Mg3NP (R-3c, no. 167) was studied in r2SCAN + spin-orbit coupling, where its valence-band spin-splitting energy equals 0.00 meV, its k-linear spin-splitting coefficient of the valence band equals 0.00 eV Å, its conduction band spin-splitting energy equals 0.00 meV and its linear spin-splitting coefficient of the conduction band equals 0.00 eV Å.
Ag2CdCl6Pb (R-3, no. 148) was studied in r2SCAN + spin-orbit coupling, where its valence-band spin-splitting energy equals 0.00 meV, its k-linear spin-splitting coefficient of the valence band equals 0.00 eV Å, its conduction band spin-splitting energy equals 0.00 meV and its linear spin-splitting coefficient of the conduction band equals 0.00 eV Å.
Within r2SCAN + spin-orbit coupling, C14H10O6S (P21/m) is found to have a valence-band spin-splitting energy of 0.00 meV, a k-linear spin-splitting coefficient of the valence band of 0.00 eV Å, a conduction band spin-splitting energy of 0.00 meV and a linear spin-splitting coefficient of the conduction band of 0.00 eV Å.
Within r2SCAN + spin-orbit coupling, F8GeZn3 (Cm, no. 8) is found to have a valence-band spin-splitting energy of 4 meV and a conduction band spin-splitting energy of 0.00 meV.